Calculated properties

ordered CsTa0.5Nb0.5O3 in Imm2 | DFT (r2SCAN) | calculated lowest direct band-gap energy E_dir 4.561 eV